AgSbO₃ (No. 12) / HSE06 / calculated bandgap energy 1.74 eV [observed: AgSbO3 (phase not stated): band gap = 2.3 eV]